First-principles data

crystal & symmetry & functional & bulk modulus [GPa] \\
\hline
Hg2SSe & R-3m & PET-OMat-S (machine-learned potential) & 59 \\